We ran HSE06 on the (11-20) facet of ScInSe₂ (R-3m) (5.8 Å film) and found that its calculated smallest direct gap is 1.509 eV.
We ran mTASK on the (101) surface of TlAlPo2 (I4/mcm) (8.1 Å film) and found that its calculated smallest direct gap is 2.174 eV.
When the (010) facet of LiMgInO₃ (Imm2) (4.3 Å film) is calculated with r2SCAN, the calculated smallest direct gap is 2.589 eV.
In the lab, PbI2 (P-3m1) shows a band gap of 2.3 eV. When PbI₂ (P3m1) is calculated with HSE06, the calculated smallest direct gap is 2.938 eV.
We ran PBEsol on the (100) facet of In₆P₅As (C2) (6.3 Å film) and found that its calculated smallest direct gap is 0.462 eV.
When RaCd2P2 (I4/mmm) is calculated with HSE06, the calculated smallest direct gap is 1.077 eV.
Experiment gives bulk ZnO (wurtzite, P63mc) a band gap of 3.37 eV. We ran HSE03 on the (110) surface of rock-salt ZnO (Fm-3m) (9.1 Å film) and found that its calculated smallest direct gap is 1.304 eV.
When the (11-20) facet of ordered In₀.₆Ga₀.₄As₀.₈Sb₀.₂ (R3m) (8.5 Å film) is calculated with PBEsol, the calculated smallest direct gap is 0.918 eV.